Computed values

## Pd3Pt2ZnSe (space group Pmm2)
PBEsol results
net magnetization: 0.0 μ_B/atom

## HfVSi (space group P4/nmm)
isotropic Eliashberg theory in PBEsol results
superconducting transition temperature from isotropic Eliashberg theory: 0.0 K

## byströmite (magnesium antimonate)
r2SCAN+rVV10 results
total (electronic + ionic) dielectric constant: 10

## LiPt (space group P-6m2)
r2SCAN results
ρ: 12.34 g/cc
E_coh per atom: 4.27 eV/atom
electronic DOS g(EF): 0.283 per eV per atom

## AlTeBr3Cl4 (space group P63mc)
r2SCAN+D4 results
formation energy per atom: -1.1 eV/atom

## RbBiOSe (space group P4/nmm)
an optimally tuned hybrid (PBE-based) results
tuned short-range Fock exchange fraction α: 26.0 %
Wannier spread Ω of the orbital used for tuning: 3.40 Å²

## Sc2TlC (space group R-3m)
phonons alone in r2SCAN, at 300 K results
electron λ_mfp (300 K, r2SCAN): 18.9 nm

## Y2RhAl (space group Fm-3m)
phonons alone in r2SCAN, at 300 K results
electron λ_mfp (300 K, r2SCAN): 5.0 nm

## Y3Rh2B14 (space group P2/m)
r2SCAN results
theoretical band gap: 0.0 eV

## Pb3SnSe3I2 (space group P3m1)
HSE06 results
theoretical band gap: 1.1 eV

## InSnCl3 (space group R-3)
the Bethe-Salpeter equation (on r2SCAN's bands) results
BSE-calculated electron–hole binding energy of the lowest-lying spin-singlet exciton: 0.464 eV
singlet–triplet exchange splitting of the lowest exciton: 678.9 meV

## RbPb4CuTe5 (space group I-4)
r2SCAN results
CBM effective mass: 0.34 m_0

## CuInTe2 (space group I-42d)
r2SCAN+rVV10 results
formation energy per atom: -0.3 eV/atom
experiment: formation enthalpy = -107.1 kJ/mol

## BeAl7 (space group Fm-3m)
r2SCAN results
formation energy per atom: 0.1 eV/atom

## PaRhPd2 (space group P4/mmm)
PBEsol results
cell volume per atom: 17 Å³/atom

## HgXe3 (space group P6_3/mmc)
r2SCAN+D4 results
ρ: 3.29 g/cc
formation energy ΔEcp relative to the most competing phases: 136 meV/atom

## SrOs2O6 (space group C2/m)
r2SCAN results
formation energy per atom: -1.7 eV/atom

## K2NiF4-type Ba2ZrO4
r2SCAN, of the electrons alone, at long wavelengths results
birefringence Δn: 0.033
refraction index: 2.041

## BiTaS2 (space group P6_3/mmc)
r2SCAN results
cell volume per atom: 22 Å³/atom

## TlAlTe2 (space group I4/mcm)
evGW0 results
theoretical band gap: 1.3 eV

## yttrium trialuminide (space group I4/mmm)
r2SCAN results
ρ: 3.54 g/cc
formation energy ΔEcp relative to the most competing phases: 178 meV/atom
E_coh per atom: 4.01 eV/atom
electronic DOS g(EF): 0.48 per eV per atom
experiment: YAl3 (phase not stated): density = 3.613 g/cm³ (X-ray density)

## Sr2PdO3 (space group Immm)
r2SCAN results
hydrostatic bulk modulus: 105 GPa
frequency of the highest optical mode at q = 0 neglecting LO–TO splitting: 624 cm^-1

## Au4HgTl2 (space group R-3m)
PBEsol results
formation energy per atom: 0.0 eV/atom

## CsZrI3 (space group P63/mmc)
r2SCAN+rVV10 results
cell volume per atom: 39 Å³/atom

## Ba2ScHO3 (space group I4mm)
r2SCAN+rVV10 results
net magnetization: 0.0 μ_B/atom

## kyawthuite (bismuth antimonate) (space group C2/c)
r2SCAN+D4 results
theoretical band gap: 3.5 eV

## BaCaP2 (space group R-3m)
r2SCAN results
largest atom-resolved magnetic moment: 0.49 μB
magnetisation μ0M: 0.00 T
magnitude of the spin polarization at the Fermi level: 0.0 %
FM stabilisation energy against the most favourable competing order: -17 meV per magnetic atom

## ZrNbP (space group Pnma)
r2SCAN results
elastic bulk modulus: 180 GPa
shear modulus μ: 107 GPa
elastic modulus (E): 268 GPa

## BaNi2P4 (space group Immm)
r2SCAN, Reuss's bound at 300 K results
bulk modulus (Reuss bound) at 300 K calculated with r²SCAN: 102.2 GPa

## KInTe2 (space group I4/mcm)
DD-RSH-CAM with spin-orbit coupling results
theoretical band gap: 1.9 eV

## Ba2(OH)3I (space group P-62m)
r2SCAN+rVV10 results
formation energy per atom: -2.0 eV/atom

## SrCdBiH (space group R-3m)
PBEsol results
ρ: 6.72 g/cc
electronic DOS g(EF): 0.00 per eV per atom